gas-phase NbH2Cl3···BH3 adduct formed prior to ligand exchange to NbH3Cl2 and BH2Cl, total electron spin 0 / ωB97X-D3(BJ) / d(Nb–Cl) for the bond broken by the reaction 2.28 Å / Mayer bond order for the niobium–chlorine bond that undergoes cleavage in the reaction 1.13 / d(B–H) for the bond broken by the reaction 1.27 Å / Mayer bond order for the boron–hydrogen bond that undergoes cleavage in the reaction 0.61 / Nb-H bond distance (bond that forms during the reaction) 1.96 Å / Mayer bond order for the niobium–hydrogen bond established in the course of the reaction 0.32
gas-phase reaction NbCl4F + HF → NbCl3F2 + HCl / ωB97X-D3(BJ) / bond length r(Nb–Cl) (reactant 1, reacting bond) 2.25 Å / Nb–Cl Mayer bond order in the first reactant (reacting bond) 1.13 / net charge on the Nb atom in reactant 1 by Hirshfeld partitioning 0.81 e / second reactant's reacting H–F bond length 0.93 Å / H-F Mayer BO (reacting bond, reactant 2) 0.97